First-principles data

| crystal | case | theory | remark | core-level Cl 2p3/2 binding energy (from the vacuum level of the adsorbate-free surface, calibrated to one measured line) [eV] |
|---|---|---|---|---|
| (001) facet of monoclinic-phase HfO2, fluorinated to 7.6 bridging F per nm² | Cl atom (bonded to Zr; one of 2 alike) of intact adsorbed ZrCl4, coverage 0.95 per nm² | HSE06 ΔSCF on r2SCAN+rVV10 geometries | its lab check passed, but had no case like this; one of several forms of this termination; the surface is metastable, as it has a lower form | 204.29 |